formula  space group  method  remark  enthalpy of mixing ΔH_mix from the Pnma end members CaTiO₃ and MgTiO₃ [meV per atom]
CaMgTi₂O₆  Pmn2₁  rigid-ion Morse (force field)  doubtful: the cell and its end members may not have kept one structure  26.19
CaMg₃Ti₄O₁₂  Pm  rigid-ion Morse (force field)  doubtful: the cell and its end members may not have kept one structure  18.02